First-principles data

Ta₂Nb₂V₇Ge (space group #164)
functional: DFT-r2SCAN
mass per unit volume: 9.03 g/cm³
energy above the convex hull of competing phases: -2 meV/atom
E_coh per atom: 5.67 eV/atom
N(EF): 0.84 per eV per atom

Ba2PbTiO6 (space group P63/mmc)
functional: DFT-r2SCAN
mass per unit volume: 7.08 g/cm³
E_coh per atom: 5.51 eV/atom

ordered Sr₀.₂₅Ca₀.₇₅AlSi (space group #187)
functional: DFT-r2SCAN
mass per unit volume: 2.57 g/cm³
energy above the convex hull of competing phases: 7 meV/atom
E_coh per atom: 3.87 eV/atom
N(EF): 0.33 per eV per atom

NaBiTeO₆ (space group #149)
functional: DFT-r2SCAN
mass per unit volume: 5.95 g/cm³
energy above the convex hull of competing phases: 85 meV/atom
E_coh per atom: 3.69 eV/atom

Ni4SiB (space group P21/m)
functional: DFT-r2SCAN
mass per unit volume: 7.71 g/cm³
energy above the convex hull of competing phases: 60 meV/atom
E_coh per atom: 5.27 eV/atom
N(EF): 0.32 per eV per atom

Pb₄Cu₂Se₃S₂ (space group #12), spin-unpolarized
functional: DFT-r2SCAN
mass per unit volume: 7.47 g/cm³
E_coh per atom: 3.46 eV/atom

WOF₄ (space group #79)
functional: DFT-r2SCAN
mass per unit volume: 5.36 g/cm³
energy above the convex hull of competing phases: -20 meV/atom
E_coh per atom: 5.19 eV/atom
experimental value: WOF4 (phase not stated): density = 5.07 g/cm³

CuCd₂InSe₄ (space group #121)
functional: r2SCAN+rVV10
mass per unit volume: 5.69 g/cm³
energy above the convex hull of competing phases: 8 meV/atom
E_coh per atom: 3.15 eV/atom

AcZn2 (space group P63/mmc)
functional: DFT-r2SCAN
mass per unit volume: 7.78 g/cm³
energy above the convex hull of competing phases: 7 meV/atom
E_coh per atom: 2.48 eV/atom
N(EF): 0.68 per eV per atom

Bi3SiS6 (space group Cmc21)
functional: r2SCAN+rVV10
mass per unit volume: 5.70 g/cm³
energy above the convex hull of competing phases: 99 meV/atom
E_coh per atom: 3.52 eV/atom
N(EF): 0.47 per eV per atom

ordered Ga₀.₅Al₀.₅Ge₀.₅Si₀.₅As (space group #156)
functional: DFT-r2SCAN
mass per unit volume: 4.30 g/cm³
energy above the convex hull of competing phases: 48 meV/atom
E_coh per atom: 3.77 eV/atom

Y₃InTe₆ (space group #36)
functional: DFT-r2SCAN
mass per unit volume: 5.67 g/cm³
energy above the convex hull of competing phases: 61 meV/atom
E_coh per atom: 4.16 eV/atom

Li₂AuSn₂ (space group #141)
functional: DFT-r2SCAN
mass per unit volume: 6.96 g/cm³
energy above the convex hull of competing phases: 182 meV/atom
E_coh per atom: 2.91 eV/atom
N(EF): 0.35 per eV per atom

Fe₇O₁₂ (space group #146)
functional: DFT-r2SCAN
mass per unit volume: 5.02 g/cm³
energy above the convex hull of competing phases: 69 meV/atom
E_coh per atom: 5.01 eV/atom
N(EF): 0.15 per eV per atom

Cd₃SeS₂ (space group #139)
functional: r2SCAN+rVV10
mass per unit volume: 6.36 g/cm³
energy above the convex hull of competing phases: 56 meV/atom
E_coh per atom: 2.85 eV/atom

CsTl₂LaSeS₂ (space group #11)
functional: r2SCAN+rVV10
mass per unit volume: 5.61 g/cm³
E_coh per atom: 4.05 eV/atom

Bi₅Te₄ (space group #164)
functional: optB86b-vdW
mass per unit volume: 8.33 g/cm³
energy above the convex hull of competing phases: 46 meV/atom
N(EF): 0.45 per eV per atom

Ru₄ZnSi₃ (space group #229)
functional: DFT-r2SCAN
mass per unit volume: 9.19 g/cm³
energy above the convex hull of competing phases: 38 meV/atom
E_coh per atom: 5.60 eV/atom
N(EF): 0.45 per eV per atom

Tl₃InSb₂Te₂Se₄ (space group #10)
functional: DFT-r2SCAN
mass per unit volume: 6.71 g/cm³
energy above the convex hull of competing phases: 42 meV/atom
E_coh per atom: 2.77 eV/atom

TcC (space group I41md)
functional: DFT-r2SCAN
mass per unit volume: 9.33 g/cm³
energy above the convex hull of competing phases: 171 meV/atom
E_coh per atom: 6.83 eV/atom
N(EF): 0.46 per eV per atom

ordered Hg₂GaTe₃I₀.₅Br₀.₅ (space group #8)
functional: r2SCAN+rVV10
mass per unit volume: 6.75 g/cm³
energy above the convex hull of competing phases: 23 meV/atom
E_coh per atom: 2.25 eV/atom

NaNO (space group #12)
functional: r2SCAN+rVV10
mass per unit volume: 2.59 g/cm³
energy above the convex hull of competing phases: 81 meV/atom
E_coh per atom: 3.77 eV/atom
experimental value: NaNO (phase not stated): density = 2.466 g/cm³ (303 K)

PdTe₂Cl₆ (space group #2)
functional: r2SCAN+rVV10
mass per unit volume: 3.79 g/cm³
energy above the convex hull of competing phases: 46 meV/atom
E_coh per atom: 2.62 eV/atom

GaO (space group #41)
functional: DFT-r2SCAN
mass per unit volume: 4.90 g/cm³
energy above the convex hull of competing phases: 8 meV/atom
E_coh per atom: 4.60 eV/atom